Within HLE16, AgK₄RbAs₂ in R-3m, No. 166 is found to have a CBM effective mass of 0.28 m0. Al2SiO5 in Pnnm (+1.8% shear strain between [100] and [001]) was studied in DFT (PBEsol) (remark: doubtful: the differences between the cells may be largely numerical noise or rounding), where its CBM effective mass equals 0.44 m0. YbNaSe₂ in P6₃/mmc, No. 194 was studied in r2SCAN meta-GGA, where its CBM effective mass equals 0.51 m0. Within r2SCAN+rVV10, C₂H₆Hg in P2₁/c, No. 14 (at p = 0.5 GPa) is found to have a CBM effective mass of 0.95 m0.